Formula	Space group	System	Theory	Remark	Result
ZnKRbSi	Amm2	-	HSE06	-	directionally averaged hole effective mass (harmonic mean) 1.050 m0
Cs4HF2Br	Pmmm	-	LDA	-	directionally averaged hole effective mass (harmonic mean) 0.916 m0; maximum zone-centre phonon frequency ω_max of the modelled cell 799.7 1/cm
TiLi2TeO6	R3	-	rMS-RPBEl	-	directionally averaged hole effective mass (harmonic mean) 3.231 m0
ordered BaS0.2Se0.8	Immm	-	PBEsol	-	directionally averaged hole effective mass (harmonic mean) 0.479 m0; Voigt–Reuss–Hill shear modulus 23.37 GPa; isotropic Young's modulus in the Voigt–Reuss–Hill (VRH) scheme 58.99 GPa; Poisson's ratio from the Hill-averaged bulk and shear moduli 0.262; polycrystalline longitudinal elastic wave velocity v_l 3.812 km/s
Cs2CaI3Cl	Immm	-	r2SCAN	doubtful	directionally averaged hole effective mass (harmonic mean) 1.597 m0
Sr8Si3GeO16	P1	-	r2SCAN	doubtful	directionally averaged hole effective mass (harmonic mean) 2.635 m0
Cs2CaH4	I4/mmm	-	HSE06	-	directionally averaged hole effective mass (harmonic mean) 1.095 m0
In2Sb4Te9	Cm	ultrathin sheet, 1L	vdW-DF	-	directionally averaged hole effective mass (harmonic mean) 0.306 m0
Ge5S2Se2Te	R3m	-	r2SCAN	-	directionally averaged hole effective mass (harmonic mean) 0.460 m0
Ca4GeS5	I4	-	r2SCAN	-	directionally averaged hole effective mass (harmonic mean) 0.805 m0; median of the energy distribution of optical transitions 5.527 eV
MgCaLiNaBr6	R3	-	PBEsol	-	directionally averaged hole effective mass (harmonic mean) 0.918 m0; ΔE_mix vs. R3 Li2CaMgBr6 and R3 Na2CaMgBr6 7.209 meV per atom
InSnAuSe3	Cmcm	-	r²SCAN+D3(BJ)-ATM	-	directionally averaged hole effective mass (harmonic mean) 0.322 m0